Simulation summary

compound, case, theory, remark, resonant phonon-scattering frequency [THz]
4H-silicon carbide, "Zn interstitial, 4H polytype, charge state +2", r²SCAN + T-matrix, not checked against measurements; the defect's scattering is probably a little low; a weak resonance can come from the cell's size, 5.2